Calculations on an O atom (neighbours Zn at 1.93 Å (which has 4 O), In at 2.16 Å (6 O), In at 2.21 Å (5 O), In at 2.23 Å (5 O); 2.73 Å from the defect) at an O vacancy holding one H (charge +1; as H on metal; the missing O was bonded to 2 In and 2 Zn; nearest metals Zn at 1.9 Å, In at 2.1 Å, Zn at 2.6 Å, In at 3.0 Å and In at 3.6 Å) in a-In-Zn-O (cation ratio In:Zn = 1:1) with LAK ΔSCF on r2SCAN geometries (remark: not checked against measurements; a learned potential made the glass; without the cell's charged background, about 0.2 eV higher per unit of positive charge) yield an O 1s XPS binding energy shift vs. the mean over O atoms in the defect-free film of 0.39 eV.